DFT results

Q: What does PBE0-D3(BJ)//ωB97X-D3(BJ) give for gaseous Ru(OH)2F3?
A: The energy of the quartet relative to the doublet is 13.6 kJ/mol.